F–Si(100)(2×1) with one Si–F bond per dimer atom, N atom (bonded to 2 C and Ti, and to Si of the surface) of intact adsorbed Ti(NMe2)4, coverage 0.85 per nm²
functional: r2SCAN on r2SCAN+rVV10 geometries
remark: partly dissociated, with a bond stretched by over 18%; at best metastable, as a reacted form is lower
atoms-in-molecules (AIM) charge on N in the ground state: -1.46 e
net Bader charge of the core-ionized nitrogen atom, core-hole charge included: -1.30 e
Bader electrons gained by the adsorbate upon core-hole creation (overestimates the charge transfer): 0.22